Computed values

We ran r2SCAN+SOC on the (100) Cu1 La3 surface (space group Imm2) (d_slab = 5.4 Å) (remark: doubtful: it includes the strain energy of another functional's geometry) and found that its surface energy γ is 0.92 J/m^2.

We ran PBEsol on a C_O center in ceria (CeO₂) (2.5% C substitution) and found that its cell spin magnetic moment is 2 μ_B.

Experiment gives ZnIn2Se4 (defect chalcopyrite, I-4) a band gap of 1.82 eV (298 K). When zinc indium selenide (space group P-42m) is calculated with MN12-SX, the theoretical largest Eg near the Fermi energy is 1.524 eV and the theoretical energy separation between the highest filled and lowest empty states is 1.524 eV.

As measured, Ba2CaUO6 (perovskite type) has a formation enthalpy of -3295.8 kJ/mol (298.15 K, solution calorimetry). When Ba2CaUO6 (space group P21/c) is calculated with LDA, the E_form is -3.45 eV/atom.

We ran r2SCAN on the (110) Co1 Cu1 Ni1 Ti1 surface (space group P4mm) (d_slab = 4.2 Å) (remark: doubtful) and found that its maximum site-projected spin moment is 1.366 μ_B.

When Pd substituting for Ir (site 3 of 3) in W2Ru3Ir3 (space group Pm) (1 in 12) is calculated with r2SCAN, the substitutional energy is 0.81 eV.

We ran rMS-RPBEl on a Pb_Y center in yttrium orthovanadate (space group Cmcm) (1-in-6 replacement) and found that its cell spin magnetic moment is 1 μ_B and its maximum site-projected spin moment is 0.260 μ_B.

When the (100) Al1 Au1 surface (space group P4/nmm) (d_slab = 10.6 Å) is calculated with vdW-DF-cx (remark: doubtful: it includes the strain energy of another functional's geometry), the surface energy γ is 1.44 J/m^2.